Task: estimate the r2SCAN result for an interstitial Nb atom in amorphous hydrogenated silicon nitride, a-SiN:H, containing 20 at.% H (defect charge +1, energetically preferred site of each cell, arithmetic mean over cells) (remark: this method missed its lab check; the glass is a bond-switching model).
Answer: NN distance around Nb 1.75 Å